DFT results

Formula  Space group  System  Functional  Remark  H − H(P63/m) [meV per atom]
cubic Sb4 Sn3  I-43d, #220  at 3 GPa  DFT (PBE)  doubtful: it includes the strain energy of another functional's geometry  1.310
cubic tin nitride (Sn3N4)  Fd-3m, #227  at 20 GPa  PBE+D3(BJ)  doubtful: it includes the strain energy of another functional's geometry  -525.2